Simulation summary

[DFT-r2SCAN] V_O + H + F complex near the a-Al2O3/a-InGaZnO4 interface, at a depth of 2.4 Å in amorphous InGaZnO4 from interface 1 (remark: one site in one model; one charge is only metastable; the glass itself may hold the carrier; the same calculation in HSE06 missed its lab check): transition level above valence band of amorphous InGaZnO4 (+2/0) = 2.34 eV
[TASK] an O vacancy near the interface of amorphous SiO2 on amorphous InGaZnO4, 3.0 Å into the amorphous SiO2 from interface 2, at a site bonded to 2 Si (remark: one site in one model; a metastable level in HSE06; the same calculation in HSE06 missed its lab check): transition level above valence band of amorphous InGaZnO4 (+1/0) = 1.76 eV